DFT results

Crystal & Space group & Functional & Result \\
\hline
ordered Sc0.5Ga0.25Al0.25N & P3m1, #156 & DFT-PBEsol & unit-cell parameter a 3.317 Å; c 21.04 Å; volumetric mass density 4.021 g/cm^3; mean NN distance 1.973 Å; shortest N–X distance (X in the first shell) 1.873 Å; longest N bond length in the first coordination shell 2.131 Å \\
ordered Ba0.5Sr0.5TaO3 & P4/mmm, #123 & DFT-r2SCAN & unit-cell parameter a 4.062 Å; c 8.120 Å; volumetric mass density 8.463 g/cm^3; mean NN distance 2.190 Å \\